Computed values

orthorhombic YPb₃Te₄ (space group #65); DFT (PBEsol); density of electronic states g(E) within roughly 0.2 eV on either side of the Fermi level 0.642 states/eV per atom; Voigt–Reuss–Hill shear modulus 10.80 GPa; VRH Young's modulus 29.96 GPa; polycrystalline Poisson's ratio ν (Hill average) 0.386; speed of sound (longitudinal, polycrystalline) 2.743 km s⁻¹; transverse sound velocity v_t of the polycrystalline aggregate 1.180 km s⁻¹
trigonal TaMoTiC₃ (space group #156), at 16 GPa; r2SCAN meta-GGA; density of electronic states g(E) within roughly 0.2 eV on either side of the Fermi level 0.362 states/eV per atom
tetragonal Ru₈Si (space group #139); v2-sregTM; density of electronic states g(E) within roughly 0.2 eV on either side of the Fermi level 0.923 states/eV per atom
hexagonal NbSc₂B₆ (space group #191), +5.4% shear strain between [11-20] and [1-100]; DFT (PBEsol); density of electronic states g(E) within roughly 0.2 eV on either side of the Fermi level 0.183 states/eV per atom; E_strained − E_unstrained 23.00 meV atom⁻¹; σ_shear 14.58 GPa
TiCu3 (space group Pm-3m); HSE03 (remark: doubtful: the run may have ended in a false, metastable or unconverged electronic or spin state); density of electronic states g(E) within roughly 0.2 eV on either side of the Fermi level 0.869 states/eV per atom; spin polarisation near the Fermi level 51.04 %
tetragonal Co₅Y₂Sb₂ (space group #123); PBEsol+SOC; density of electronic states g(E) within roughly 0.2 eV on either side of the Fermi level 0.933 states/eV per atom; maximum atom-resolved spin moment 1.381 μ_B; maximum on-site orbital magnetic moment (absolute value) 0.068 μ_B
monoclinic Nb₂PdTe₆ (space group #12), -1.5% uniaxial strain along [010]; rVV10; density of electronic states g(E) within roughly 0.2 eV on either side of the Fermi level 0.276 states/eV per atom; E_strained − E_unstrained 1.457 meV atom⁻¹; uniaxial stress (+ tensile, − compressive) -1.200 GPa
Ti3Co3GeSi2 (space group P-6), -1.5% uniaxial strain along [0001]; DFT (PBEsol); density of electronic states g(E) within roughly 0.2 eV on either side of the Fermi level 0.853 states/eV per atom; E_strained − E_unstrained 1.934 meV atom⁻¹; uniaxial stress (+ tensile, − compressive) -2.769 GPa